- monoclinic ZrO2, vacancy–Ti complex (V_O–Ti_Zr), charge +1, spin 1/2, on the O site with 3 Zr at a mean 2.09 Å, about C1 symmetry, nucleus: Zr with 7 O at 2.07 to 2.31 Å, 3.34 Å from the atom with the most spin: PBEsol on HSE06 geometries (remark: hardly checked against measurements for such a metal; the isotropic part lacks core polarization) Zr-91 spin-dipolar hyperfine constant A_dip (A∥ = A_iso + 2A_dip) -0.48 MHz